Simulation summary

Q: What does hybrid DFT (HSE06) give for interstitial H near the interface of amorphous Hf0.5Zr0.5O2 on amorphous SiO2 (4.5 Å into the amorphous Hf0.5Zr0.5O2 from interface 1, bonded to 1 O at charge +2, bonded to 1 Hf + 1 Zr at charge -2) (remark: one site in one model; a metastable level; the H stays a proton, with its electrons on the stack's own atoms; its depth differs with its charge; this method missed its lab check)?
A: The trap energy E_T − E_V for the 0/-1 transition, with respect to the a-Hf0.5Zr0.5O2 valence band is 2.59 eV, the trap depth below the conduction band of amorphous Hf0.5Zr0.5O2, 0/-1 transition is 2.72 eV, the trap energy E_T − E_V for the 0/-1 transition, with respect to the a-SiO2 valence band is 3.30 eV and the trap depth below the conduction band of amorphous SiO2, 0/-1 transition is 4.18 eV.